Task: estimate the optB88-vdW result for Pb2Zn3S5 (space group R3m) (at p = 1.5 GPa).
Answer: atomic volume 24.9 A^3/atom